Computed values

HSE06 run on CaCd3Se2Te2 in P3m1 finished: computed direct band gap = 1.464 eV, direction-averaged hole mass mh (harmonic mean) = 0.430 m_0
PBEsol run on Fe₃CoNi₈ intermetallic in Cmmm, No. 65 finished: magnetic moment = 1.25 μB per atom
LDA run on SiSSe in P21/c, -2% uniaxial strain along [001] finished: computed direct band gap = 2.383 eV
WC run on Nb2VMn3 in P63/mmc, spins 120° order finished: computed VBM–CBM gap = 0.00 eV
PBEsol+DMFT run on magnesium molybdenum nitride (Mg₃MoN₃) in Cmcm, No. 63 finished: long-time d-shell moment in the paramagnet (maximum over sites) = 0.085 Bohr magnetons, maximum equal-time d-shell moment = 1.686 Bohr magnetons, effective mass enhancement = 1.100
LAK run on La₄PSeTe₂ in P2/m, No. 10 finished: N(E) within ~0.2 eV of EF = 0.437 states/eV per atom
PBEsol run on AgFe₂SbTe₄ in I-42m, No. 121 (remark: not the ground state) finished: N(E) within ~0.2 eV of EF = 1.027 states/eV per atom, spin polarization around the Fermi energy = -59.52 %, G_Hill = 9.74 GPa, Young's modulus (Voigt–Reuss–Hill average) = 27.04 GPa, elastic constant C11 = 50.48 GPa, elastic constant C12 = 35.47 GPa
HSE06 run on sodium cadmium fluoride (NaCdF₃) in R3c, No. 161, -1% axial strain in the [11-20] direction finished: computed direct band gap = 5.527 eV, median of the optical transition energies = 15.09 eV, energy relative to the unstrained structure = 0.289 meV/atom, uniaxial stress σ (positive in tension) = -0.529 GPa
HSE06 run on LuGa3 in Pm-3m, on the lattice of UGa3 finished: computed VBM–CBM gap = 0.00 eV [expt.: unstrained LuGa3 (Pm-3m): band gap 0 eV (a metal, no gap)]
r2SCAN run on pyrochlore lead pyrotantalate finished: computed direct band gap = 1.879 eV
LDA run on C₃H₇SbO₂ in P-1, No. 2 (remark: doubtful: it includes the strain energy of another functional's geometry) finished: formation energy per atom = -0.34 eV/atom
PET-OMAD-S (machine-learned potential) run on NaBaHgBi intermetallic in F-43m, No. 216, +1.5% equibiaxial strain in (111), other strain components zero finished: energy relative to the unstrained structure = 2.605 meV/atom, mean in-plane normal stress in the tension-positive convention = 0.828 GPa